Calculated properties

When Fm-3m InTe(100) on I4/mmm Sr3Ti2O7(001) is calculated with r2SCAN+rVV10, the shortest distance across is 2.09 Å and the interface dipole is 1.74 eV.
We ran r2SCAN+rVV10 on P63/mmc NiSb(10-10) on P-3m1 Mg3Nb6O11(11-20) and found that its shortest distance across is 2.62 Å and its interface dipole is 1.35 eV.
We ran r2SCAN+rVV10 on Fdd2 Y3Ge5(010) on P-62m Pd2Si(10-10) and found that its shortest distance across is 2.41 Å and its contact potential is -0.903 eV.
When ZrGe₂ (010)/PbS (100) is calculated with r2SCAN+rVV10, the shortest distance across is 2.56 Å and the interface dipole is -0.194 eV.
When Ni₃S₂ (101̄1)/Mg₃P₂ (110), lattice match 2 is calculated with r2SCAN+rVV10, the shortest distance across is 2.19 Å and the interface dipole is 0.594 eV.
When I4/mmm In(101) on R-3m RbYS2(10-14) is calculated with r2SCAN+rVV10, the shortest distance across is 2.69 Å and the interface dipole is 1.18 eV.
We ran r2SCAN+rVV10 on Y₂C (0001)/t-ZrO₂ (101) and found that its shortest distance across is 2.32 Å and its interface dipole is 1.15 eV.
When ZrSi₂ (010)/Ba₃SnO (100), lattice match 4 is calculated with r2SCAN+rVV10, the shortest distance across is 2.15 Å.